Task: estimate the r²SCAN result for substitutional Mg at the Rh site of the Σ5 (310)[001] symmetric tilt grain boundary in CsCl-type RhAl (ground-state solute position, one solute per 0.84 nm² of boundary).
Answer: shortest Mg-Rh distance from the solute 2.43 Å, shortest Mg-Al distance from the solute 2.69 Å and Voronoi volume of the Mg solute 15.9 Å³